Computed values

crystal, space group, functional, result
orthorhombic Cs₅Au₂HCl, No. 63, r2SCAN+rVV10, average Cs Bader charge 0.72 e; average Au Bader charge -1.00 e; average H Bader charge -0.75 e; average Cl Bader charge -0.86 e
orthorhombic rubidium tungsten fluoride Rb₃WF₈, No. 36, r2SCAN+U, average Rb Bader charge 0.92 e; average W Bader charge 3.18 e; average F Bader charge -0.74 e
tetragonal yttrium copper antimonide Y₅Cu₂Sb, No. 140, r²SCAN, average Y Bader charge 1.33 e; average Cu Bader charge -2.08 e; average Sb Bader charge -2.24 e
LaCoN3, P-1, r²SCAN, average La Bader charge 1.92 e; average Co Bader charge 0.57 e; average N Bader charge -0.83 e
rhombohedral sodium silver rhodium fluoride NaAg₂RhF₆, No. 148, r²SCAN, average Na Bader charge 0.91 e; average Ag Bader charge 0.80 e; average Rh Bader charge 1.66 e; average F Bader charge -0.69 e
NpNiSn, Pnma, r²SCAN, average Np Bader charge 1.21 e; average Ni Bader charge -0.72 e; average Sn Bader charge -0.50 e
monoclinic Al₂TiI₄Br₄, No. 12, r2SCAN+U+rVV10, average Al Bader charge 2.28 e; average Ti Bader charge 1.40 e; average I Bader charge -0.70 e; average Br Bader charge -0.79 e
trigonal Sr₂TeCl₂, No. 164, r2SCAN+rVV10, average Sr Bader charge 1.57 e; average Te Bader charge -1.45 e; average Cl Bader charge -0.85 e
K2GeTeO6, R3, r²SCAN, average K Bader charge 0.86 e; average Ge Bader charge 2.51 e; average Te Bader charge 3.37 e; average O Bader charge -1.27 e
MnSeO4, Pnma, r2SCAN+U, average Mn Bader charge 1.63 e; average Se Bader charge 3.00 e; average O Bader charge -1.16 e
orthorhombic thallium cadmium vanadium fluoride TlCdVF₆, No. 74, r2SCAN+U, average Tl Bader charge 0.92 e; average Cd Bader charge 1.52 e; average V Bader charge 2.11 e; average F Bader charge -0.76 e
monoclinic K₃NpO₄(O₂), No. 14, r²SCAN, average K Bader charge 0.86 e; average Np Bader charge 2.88 e; average O Bader charge -0.91 e
tetragonal Ti₅Si₂Te, No. 140, r²SCAN, average Ti Bader charge 1.04 e; average Si Bader charge -1.74 e; average Te Bader charge -1.73 e
orthorhombic Ba-Pd-Sn compound Ba₂Pd₅Sn₃, No. 72, r²SCAN, average Ba Bader charge 1.30 e; average Pd Bader charge -0.67 e; average Sn Bader charge 0.25 e
hexagonal La-Y-Ru compound LaYRu, No. 189, r²SCAN, average La Bader charge 1.07 e; average Y Bader charge 1.27 e; average Ru Bader charge -2.34 e
trigonal palladium platinum germanide PdPtGe₂, No. 164, r²SCAN, average Pd Bader charge -0.30 e; average Pt Bader charge -0.75 e; average Ge Bader charge 0.53 e
rhombohedral Sc-Pd-Zn-Sn compound Sc₂Pd₄ZnSn, No. 166, r²SCAN, average Sc Bader charge 1.64 e; average Pd Bader charge -0.91 e; average Zn Bader charge 0.23 e; average Sn Bader charge 0.15 e
In3TeCl7, Cm, r2SCAN+rVV10, average In Bader charge 1.54 e; average Te Bader charge -0.41 e; average Cl Bader charge -0.60 e
orthorhombic scandium plutonium sulfide ScPuS₃, No. 62, r²SCAN, average Sc Bader charge 1.87 e; average Pu Bader charge 1.89 e; average S Bader charge -1.25 e
Cs3TlTe2O8, P-3m1, r²SCAN, average Cs Bader charge 0.89 e; average Tl Bader charge 0.88 e; average Te Bader charge 3.08 e; average O Bader charge -1.21 e
tetragonal Nb-Mo-Ru compound Nb₃Mo₂Ru, No. 123, r²SCAN, average Nb Bader charge 0.78 e; average Mo Bader charge -0.58 e; average Ru Bader charge -1.19 e
orthorhombic magnesium aluminum chromium sulfide MgAlCrS₄, No. 74, r²SCAN, average Mg Bader charge 1.70 e; average Al Bader charge 2.34 e; average Cr Bader charge 1.45 e; average S Bader charge -1.37 e
rhombohedral strontium calcium titanium sulfide Sr₃Ca₃TiS₈, No. 166, r2SCAN+rVV10, average Sr Bader charge 1.51 e; average Ca Bader charge 1.52 e; average Ti Bader charge 1.94 e; average S Bader charge -1.38 e
MnSnTe2, R-3m, r2SCAN+rVV10, average Mn Bader charge 0.99 e; average Sn Bader charge 0.72 e; average Te Bader charge -0.85 e